Simulation summary

According to GGA-PBE, the point defect La_Zr (site 2 of 2) in Zr2GeSiO8 in I-4 (site fraction 1/4) has a calculated largest energy gap near the Fermi level of 3.975 eV and a calculated HOMO-LUMO gap of 0.000 eV.